Calculated properties

Pm-3m FeCo (110) grown on Pnma CaZrO3 (100), coincidence cell 2 | r2SCAN+rVV10 (remark: this method failed a lab check: work of separation) | work of separation per unit area 1.62 J m⁻²
Mo (110)–B-type pentoxide-type Nb2O5 (110) interface | r2SCAN+rVV10 (remark: this method failed a lab check: a work of adhesion's change between two substrates) | interface separation energy 1.87 J m⁻² | work of adhesion (limited to the metal's work of cohesion) 1.87 J m⁻² | Young–Dupré contact angle 117 degrees
Fm-3m LiI (100) grown on Fm-3m SrS (100) | r2SCAN+rVV10 | work of separation per unit area 0.667 J m⁻² | minimum interfacial distance 2.56 Å | interface dipole potential 1.74 eV
Fm-3m Ag (110) grown on Pnma LaInO3 (100) | r2SCAN+rVV10 (remark: this method failed a lab check: work of separation) | work of separation per unit area 1.11 J m⁻²